Calculated properties

* hydroxylated α-cristobalite SiO$_2$(101) (single silanols, 4.9 OH/nm²), band of the antisymmetric Si-O stretch of O bonded to two Si (one mode per cell) at the reacting site before the step O-SiMe3* + Sn(NMe2)4 → O-Sn(NMe2)3* + SiMe3(NMe2) (earlier: SiMe3(NMe2) binds at O-H and loses NMe2 as HNMe2), 1.6 nm² cell: r2SCAN+rVV10 (remark: not checked against measurements) infrared intensity (per cell, field normal to the surface) 360 km/mol